Task: estimate the PET-OMAD-S (machine-learned potential) result for Ga2Al2PSb3 (Amm2).
Answer: volume 26 Å³ per atom

Q: What does r2SCAN+rVV10 give for CaFCl (P63/mmc)?
A: The energy of formation is -3.5 eV per atom.

Q: What does r2SCAN+D3(BJ) give for a nanosheet of BiSbSeTe2 (P2_1/m) (1 layer)?
A: The electron affinity is 4.3 eV.

Task: estimate the PET-OMAD-S (machine-learned potential) result for Al4Ga3In3Sb10 (Pm).
Answer: shear modulus (Hill average) 24.96 GPa, Young's modulus (Hill average) 63.62 GPa, highest zone-centre vibration of the computed cell 319.4 cm⁻¹ and energy of mixing from Ga3Al2Sb5 and In3Al2Sb5 in the Cm structure 2.765 meV/atom

Task: estimate the GGA-PBE result for Ga4As3P (P-43m).
Answer: energy of formation -0.4 eV per atom

Task: estimate the PBE+D3(BJ) result for a nanosheet of Ga2SeS (R3m) (1 layer) (remark: doubtful).
Answer: ionization potential 5.9 eV

Task: estimate the DFT-LDA result for Zr2AlC MAX phase (P63/mmc).
Answer: volume 17 Å³ per atom

Task: estimate the DFT-LDA result for Cs2PbSnBr3Cl3 (Cmmm).
Answer: mean electron mass 0.14 electron masses